DFT results

According to Boltzmann equation in r2SCAN, PbSb2O6-type O6Sb2Sr has a share of the lattice thermal conductivity that is tunnelling between modes at 300 K by the Boltzmann equation in r2SCAN of 1.94 %, a ratio of the best direction's lattice thermal conductivity to the worst's at 300 K by the Boltzmann equation in r2SCAN of 2.66, a lattice thermal conductivity in its worst direction at 300 K by the Boltzmann equation in r2SCAN of 4.90 W/(m K), a mean width of the phonons, as a share of their frequency, at 300 K by the Boltzmann equation in r2SCAN of 0.96 % and a mean lattice thermal conductivity in r2SCAN at 300 K of 10.32 W/(m K).
According to Boltzmann equation in r2SCAN+rVV10, STeZn2 in Cm, #8 has a share of the lattice thermal conductivity that is tunnelling between modes at 300 K by the Boltzmann equation in r2SCAN of 1.00 %, a ratio of the best direction's lattice thermal conductivity to the worst's at 300 K by the Boltzmann equation in r2SCAN of 1.29, a lattice thermal conductivity in its worst direction at 300 K by the Boltzmann equation in r2SCAN of 9.69 W/(m K), a mean width of the phonons, as a share of their frequency, at 300 K by the Boltzmann equation in r2SCAN of 1.50 % and a mean lattice thermal conductivity at 300 K by the Boltzmann equation in r2SCAN of 11.03 W/(m K).
At the Boltzmann equation in r2SCAN level, AgCuSiTe4Zn in I-4, #82 shows a share of the lattice thermal conductivity that is tunnelling between modes at 300 K by the Boltzmann equation in r2SCAN of 2.78 %, a ratio of the best direction's lattice thermal conductivity to the worst's at 300 K by the Boltzmann equation in r2SCAN of 1.22, a lattice thermal conductivity in its worst direction at 300 K by the Boltzmann equation in r2SCAN of 2.46 W/(m K), a mean width of the phonons, as a share of their frequency, at 300 K by the Boltzmann equation in r2SCAN of 1.92 % and a mean lattice thermal conductivity in r2SCAN at 300 K of 2.83 W/(m K).
At the Boltzmann equation in r2SCAN level, Cl4MnNa2 in Pbam, #55 shows a share of the lattice thermal conductivity that is tunnelling between modes at 300 K by the Boltzmann equation in r2SCAN of 32.11 % and a mean width of the phonons, as a share of their frequency, at 300 K by the Boltzmann equation in r2SCAN of 7.62 %.